Simulation summary

formula & space group & system & functional & remark & result & experiment \\
\hline
LaNi2 & Fd-3m & on the lattice of ZrNi2 & r²SCAN+rVV10 & - & density of states within about 0.2 eV of the Fermi energy 0.589 states/eV per atom; largest local spin magnetic moment μ$_{spin}$ 0.000 μB & - \\
NbMoAl6 & P-6m2 & - & PBEsol & - & density of states within about 0.2 eV of the Fermi energy 0.644 states/eV per atom & - \\
Ag2AuSn & Fm-3m & - & r²SCAN & - & density of states within about 0.2 eV of the Fermi energy 0.260 states/eV per atom; Fermi velocity averaged over the Fermi surface 11.96 10⁵ m/s & - \\
RuGa & Pnma, No. 62 & - & r²SCAN+rVV10 & - & density of states within about 0.2 eV of the Fermi energy 0.956 states/eV per atom & - \\
ReMnPt$_{4}$Ga$_{2}$ & R$\bar{3}$m, No. 166 & at 1.5 GPa & PBEsol & doubtful & density of states within about 0.2 eV of the Fermi energy 0.838 states/eV per atom & - \\
D022 VPd$_{3}$ & - & (001)-plane biaxial strain: -2.4% & revPBE & - & density of states within about 0.2 eV of the Fermi energy 0.753 states/eV per atom; Fermi velocity averaged over the Fermi surface 3.417 10⁵ m/s; spin polarization near E$_{F}$ 32.05 %; largest local spin magnetic moment μ$_{spin}$ 0.721 μB & - \\
Sb & Im-3m & - & PBEsol & - & density of states within about 0.2 eV of the Fermi energy 0.600 states/eV per atom; Fermi velocity averaged over the Fermi surface 14.71 10⁵ m/s; structural energy difference relative to the R$\bar{3}$m form 174.7 meV/atom & - \\
WNbSe3Te & P3m1 & +3% biaxial strain in the (0001) plane & LDA & - & density of states within about 0.2 eV of the Fermi energy 0.520 states/eV per atom & - \\
AuAl$_{2}$Bi$_{2}$ & C2/c, No. 15 & uniaxial strain ε = +0.5% along [001] & PBE & - & density of states within about 0.2 eV of the Fermi energy 0.355 states/eV per atom & - \\
IrCuAl$_{6}$ & P$\bar{6}$m2, No. 187 & at 2.5 GPa & PBE & - & density of states within about 0.2 eV of the Fermi energy 0.330 states/eV per atom & - \\
Ag4AsF & R-3m & on the lattice of Na4AsF & PBEsol & - & density of states within about 0.2 eV of the Fermi energy 0.199 states/eV per atom & - \\
NaSn$_{2}$As$_{2}$ & R$\bar{3}$m, No. 166 & uniaxial strain ε = +2.4% along [1$\bar{1}$00] & r²SCAN & - & density of states within about 0.2 eV of the Fermi energy 0.235 states/eV per atom & - \\
ScNi$_{5}$ & P6/mmm, No. 191 & - & PBEsol & - & density of states within about 0.2 eV of the Fermi energy 1.019 states/eV per atom; spin polarization near E$_{F}$ -27.12 %; largest local spin magnetic moment μ$_{spin}$ 0.385 μB & - \\
InAlSb$_{2}$ & R$\bar{3}$m, No. 166 & - & PBEsol & - & density of states within about 0.2 eV of the Fermi energy 0.567 states/eV per atom; Fermi velocity averaged over the Fermi surface 7.978 10⁵ m/s & - \\
TiNb2CN2 & I4mm & +6.75% shear strain between [001] and [100] & PBE & - & density of states within about 0.2 eV of the Fermi energy 0.417 states/eV per atom; elastic strain energy 20.66 meV/atom; shear stress component 9.265 GPa & - \\
PtFe & P-6m2 & - & PBE & - & density of states within about 0.2 eV of the Fermi energy 0.759 states/eV per atom; Fermi velocity averaged over the Fermi surface 4.085 10⁵ m/s; spin polarization near E$_{F}$ -48.77 %; largest local spin magnetic moment μ$_{spin}$ 2.813 μB & PtFe (chemically ordered): ordered moment = 2.8 μB (for Fe, neutron diffraction) \\
BiRuO$_{3}$ & R3c, No. 161 & at 5 GPa & PBEsol & - & density of states within about 0.2 eV of the Fermi energy 0.575 states/eV per atom; G$_{VRH}$ 68.29 GPa; polycrystalline Young's modulus (Hill) 185.5 GPa; C11 334.6 GPa; C12 238.8 GPa; C13 146.6 GPa & - \\
ZrMo$_{3}$N$_{4}$ & Cmmm, No. 65 & - & PBE & - & density of states within about 0.2 eV of the Fermi energy 0.612 states/eV per atom & - \\
NiCo$_{2}$SiGe & P$\bar{6}$m2, No. 187 & - & r²SCAN & - & density of states within about 0.2 eV of the Fermi energy 0.854 states/eV per atom & - \\
cubic SrRuO$_{3}$ & - & - & PBEsol & - & density of states within about 0.2 eV of the Fermi energy 0.590 states/eV per atom; spin polarization near E$_{F}$ 8.87 %; largest local spin magnetic moment μ$_{spin}$ 0.945 μB & SrRuO3 (perovskite, Pnma): ordered moment = 1.4 μB (for Ru, neutron diffraction) \\
Fe$_{7}$Ni & C2/m, No. 12 & - & PBE & - & density of states within about 0.2 eV of the Fermi energy 0.891 states/eV per atom; spin polarization near E$_{F}$ -1.71 %; largest local spin magnetic moment μ$_{spin}$ 2.534 μB & - \\
L12 Pt$_{3}$Zn & - & uniaxial strain ε = +2% along [001] & PBEsol & - & density of states within about 0.2 eV of the Fermi energy 0.902 states/eV per atom; elastic strain energy 2.395 meV/atom; applied uniaxial stress (σ > 0 for tension) 2.974 GPa & - \\
δ′-NbN & - & starting prototype: NiAs & WC & - & density of states within about 0.2 eV of the Fermi energy 0.304 states/eV per atom; Fermi velocity averaged over the Fermi surface 4.631 10⁵ m/s & - \\
Mg$_{2}$Co$_{3}$Ni$_{3}$C$_{2}$ & P$\bar{4}$m2, No. 115 & - & PBEsol & - & density of states within about 0.2 eV of the Fermi energy 0.619 states/eV per atom & - \\